First-principles data

We ran transition-state theory on rev-vdW-DF2//r2SCAN+rVV10 (no better than guessing on published processes) on the initial uptake of SiH2I2 after the inhibitor butanethiol (100 Pa; a layer with a one-molecule gap in each cell wherever it stays) on clean TiN(100) vs. amorphous Si3N4 (4.3 NH2/nm², 4.3 NH/nm²) (10 Pa precursor partial pressure) (remark: this method missed its lab check on sticking probabilities; first steps on ideal surfaces, not a film's selectivity; one patch of a glass that a learned potential made; the limits are for a further step that takes 1 s or no time; the slab has a lower form; this approach missed its lab check on selectivity; uptake on TiN(100) is rough) and found that its lower end of the estimated range of log10 of the TiN(100) versus Si3N4 uptake-rate ratio at 250 °C is -11.8, its lower end of the estimated range of log10 of the TiN(100) versus Si3N4 uptake-rate ratio at 400 °C is -11.6, its lower end of the estimated range of log10 of the TiN(100) versus Si3N4 uptake-rate ratio at 550 °C is -11.5, its upper limit of log10 of the uptake rate on TiN(100) over that on Si3N4 at 250 °C is -4.7, its upper limit of log10 of the uptake rate on TiN(100) over that on Si3N4 at 400 °C is -3.4 and its upper limit of log10 of the uptake rate on TiN(100) over that on Si3N4 at 550 °C is -2.6.